r²SCAN predicts that Ge2PdPt (P-3m1) has a formation energy of -0.39 eV per atom.